Simulation summary

formula; space group; case; functional; remark; result
C14H14Cl2N2OZn; No. 2; 3 GPa; DFT-LDA; doubtful; directionally averaged hole effective mass (harmonic mean) 1.802 m0
Ba2GeSe4; No. 11; -; r2SCAN meta-GGA; -; directionally averaged hole effective mass (harmonic mean) 0.482 m0
SnSi3O8; No. 5; -; N12; doubtful; directionally averaged hole effective mass (harmonic mean) 3.290 m0
Mg2Mn3S2Te3; No. 160; -; r2SCAN meta-GGA; -; "directionally averaged hole effective mass (harmonic mean) 0.379 m0; largest single-site spin moment (m_max) 4.500 Bohr magnetons"
Pb4S2SeTe; R-3m; R-3m order with 20% unlike pairs; r2SCAN meta-GGA; -; "directionally averaged hole effective mass (harmonic mean) 0.166 m0; E − E(R-3m order, 40% unlike pairs) 0.299 meV per atom"
ScAuV2O7; C2; -; r2SCAN-L; doubtful; directionally averaged hole effective mass (harmonic mean) 2.219 m0
MgSnZn4O6; P3; -; r2SCAN meta-GGA; -; directionally averaged hole effective mass (harmonic mean) 4.327 m0
CBr3F3Si; C2/m; -; rVV10; -; "directionally averaged hole effective mass (harmonic mean) 1.686 m0; Hill-averaged shear modulus GH 3.51 GPa; VRH Young's modulus 9.40 GPa; νH 0.339"